First-principles data

DFT-HSE06 gives a Bi substitutional in diamond cubic Si (charge 0, spin 1/2, about Td symmetry, nucleus: Si with 4 Si at 2.36 Å, 4.48 Å from the atom with the most spin, mean of 6 alike) (remark: the cell is far too small for this state; the isotropic part lacks core polarization) a ²⁹Si A-tensor principal component of least magnitude of -24.6 MHz, a median-magnitude eigenvalue of A(²⁹Si) of -24.8 MHz and a ²⁹Si principal hyperfine coupling constant of largest magnitude of -25.0 MHz. DFT-HSE06 gives vanadium (V, which isn't a vacancy) on Si's site next to interstitial H in 4H-SiC in P63mc (4H polytype, charge -1, spin 1/2, on the hexagonal site of Si, about Cs symmetry, nucleus: Si with 4 C at 1.85 to 1.89 Å, 3.09 Å from the atom with the most spin, mean of 2 alike) (remark: a mean over unlike nuclei or directions; the isotropic part lacks core polarization) a ²⁹Si A-tensor principal component of least magnitude of -14.7 MHz, a median-magnitude eigenvalue of A(²⁹Si) of -15.3 MHz and a ²⁹Si principal hyperfine coupling constant of largest magnitude of -18.4 MHz.